formula & space group & functional & 450 nm reflectance [%] & 550 nm reflectance [%] & 633 nm reflectance [%] & 650 nm reflectance [%] \\
\hline
CaNiAu & Imma & r2SCAN & 57 & 59 & 61 & 62 \\